Simulation summary

HSE06 (relaxed in HSE06) predicts that low-density amorphous InGaZnO4 (5.24 g/cm³) with one O atom replaced by N (site: O, original bonds: O–Ga 1.81 Å, O–Ga 1.86 Å, O–Zn 2.00 Å) (remark: a learned potential made the glass; not checked against measurements, and a related check on crystals missed; one site in one model) has a reaction energy ΔE for V_O (charge 0) + ½N2 → filled site (charge -1) with E_F at the conduction band minimum (negative if favourable) of 0.98 eV and a reaction energy ΔE for V_O (charge +2) + ½N2 → filled site (charge -1) with E_F at the conduction band minimum (negative if favourable) of -0.32 eV.